With PBEsol ΔSCF on r2SCAN+rVV10 geometries, we obtain for a Hf atom (in C4H12HfN2; bonded to 2 N, and to 3 O of the surface) of the adsorbed product of the step O-H* + O-Hf(NMe2)3* → (O)2Hf(NMe2)2* + HNMe2 (earlier: Hf(NMe2)4 binds at O-H and loses NMe2 as HNMe2) on HfO2(001) (monoclinic, hydroxylated, bridging OH at 7.6 nm⁻²) (at a coverage of 0.95/nm²) (remark: not checked against measurements; the product may have lower forms; less sure for a transition metal in a compound) a core-level Hf 4f7/2 binding-energy shift (relative to Hf bonded to 4 N in gaseous Hf(NMe2)4) of 0.64 eV.